Computed values

compound, space group, case, theory, result
monoclinic HfO2, #14, "Sn–O complex (Sn_Hf–O_i), charge +1, C1 symmetry, local vibrational mode: the only one, mainly a stretch of O-O", DFT (r2SCAN), fraction of the mode's kinetic energy on one O atom 1.40 Å from the defect O atom 0.53; fractional contribution of the defect's oxygen atom to the kinetic energy of the mode 0.44
alpha-quartz SiO2, -, "Zr–H complex (Zr_Si–H_i), charge -1, C1 symmetry, local vibrational mode: the 3rd highest of 4, in a phonon gap", DFT (r2SCAN), "fractional contribution of the defect's hydrogen atom to the kinetic energy of the mode 0.59; fraction of the mode's kinetic energy on a nearby O atom 0.09; modal KE fraction (O neighbour, 2.15 Å from defect H) 0.06; fractional contribution to the mode kinetic energy from a Si neighbour 1.75 Å away from the H of the defect 0.03; inclination to the c axis of the motion of the hydrogen atom in the defect 34 degrees"